DFT-r2SCAN gives iridium-193 Mössbauer spectra of IrZrSr2O6 (P2_1/c, No. 14) an Ir isomer shift δ (vs. Ir metal) of -1.07 mm/s.
DFT-r2SCAN predicts that iridium-193 Mössbauer spectra of Ir2V3Ti3 (R32, No. 155) has an Ir isomer shift δ (vs. Ir metal) of 2.18 mm/s.
DFT-r2SCAN gives iridium-193 Mössbauer spectra of AuIrCa2C (P4/mmm, No. 123) an Ir isomer shift δ (vs. Ir metal) of 1.78 mm/s.
DFT-r2SCAN predicts that iridium-193 Mössbauer spectra of InIrLa2 (Cmcm, No. 63) has an Ir isomer shift δ (vs. Ir metal) of 3.02 mm/s.
DFT-r2SCAN gives the 193Ir Mössbauer spectrum of BaNiIrAs2 (I-4m2) an Ir isomer shift δ (vs. Ir metal) of -0.35 mm/s.
DFT-r2SCAN predicts that the 193Ir Mössbauer spectrum of La2Mg4IrAg (Amm2) has an Ir isomer shift δ (vs. Ir metal) of 1.48 mm/s.
DFT-r2SCAN gives the 193Ir Mössbauer spectrum of SrTaNbIr2 (I-4m2) an Ir isomer shift δ (vs. Ir metal) of 2.79 mm/s.
DFT-r2SCAN predicts that the 193Ir Mössbauer spectrum of Tc3Ir (P63/mmc) has an Ir isomer shift δ (vs. Ir metal) of 1.22 mm/s.
DFT-r2SCAN predicts that iridium-193 Mössbauer spectra of Sn4In2Ir4Ca (I-42m, No. 121) has an Ir isomer shift δ (vs. Ir metal) of -0.67 mm/s.
r2SCAN+rVV10 predicts that iridium-193 Mössbauer spectra of Cm6IrCl11 (C2/m, No. 12) has an Ir isomer shift δ (vs. Ir metal) of 3.14 mm/s.
DFT-r2SCAN predicts that iridium-193 Mössbauer spectra of Ir6Sr5O18 (Im-3, No. 204) has an Ir isomer shift δ (vs. Ir metal) of -0.69 mm/s.
DFT-r2SCAN predicts that the 193Ir Mössbauer spectrum of Li2TiIr2ZnGa2 (P-4m2) has an Ir isomer shift δ (vs. Ir metal) of 0.95 mm/s.
r2SCAN+rVV10 gives the 193Ir Mössbauer spectrum of AgIrBr4 (C2/m) an Ir isomer shift δ (vs. Ir metal) of -1.72 mm/s.
DFT-r2SCAN gives iridium-193 Mössbauer spectra of IrCr2B2 (Cmcm, No. 63) an Ir isomer shift δ (vs. Ir metal) of 0.39 mm/s.
DFT-r2SCAN gives iridium-193 Mössbauer spectra of Al3Ir2Sr2 (C2/m, No. 12) an Ir isomer shift δ (vs. Ir metal) of 0.94 mm/s.
DFT-r2SCAN predicts that the 193Ir Mössbauer spectrum of LaRuIrSi2 (I-4m2) has an Ir isomer shift δ (vs. Ir metal) of 0.14 mm/s.